{"formula": "WIr", "case": "(110) film, about 8 Å thick, with Pt for the outermost Ir", "xc": "r2SCAN", "vacuum work function [eV]": 4.62}
{"formula": "cobalt aluminum silicide (Co2AlSi)", "sg": "P4/mmm, No. 123", "case": "(110) facet, 15.2 Å film", "xc": "SCAN+rVV10", "vacuum work function [eV]": 5.08}
{"formula": "BaMg3Ga2", "sg": "C2/m", "case": "(110) surface, 8.8 Å film", "xc": "r2SCAN+SOC", "vacuum work function [eV]": 3.03}
{"formula": "titanium selenide (Ti5Se4)", "sg": "I4/m, No. 87", "case": "(110) facet, 13.6 Å film", "xc": "HSE03", "vacuum work function [eV]": 3.59}
{"formula": "intermetallic Ba2SrCa (110) surface", "sg": "P4mm, No. 99", "case": "10.1 Å film", "xc": "WC", "vacuum work function [eV]": 1.04}
{"formula": "intermetallic Ca2Cu3", "case": "(10-10)-cut slab, about 11 Å thick, with Eu for the outermost Ca", "xc": "r2SCAN", "vacuum work function [eV]": 2.82}
{"formula": "Ba2IrPdIn4", "sg": "Amm2", "case": "(110) surface, 9.8 Å film", "xc": "HSE06", "vacuum work function [eV]": 3.23}
{"formula": "intermetallic Co2NiAg (100) surface", "sg": "I4/mmm, No. 139", "case": "5.4 Å film", "xc": "PBEsol", "vacuum work function [eV]": 4.74}